First-principles data

formula  symmetry  theory  remark  energy of mixing from Ag2CdSiS4 and Au2CdSiS4 in the I-42m structure [meV/atom]
AgAuCdSiS4  I-4  DFT-PBEsol  doubtful: the cell and its end members may not have kept one structure  -0.283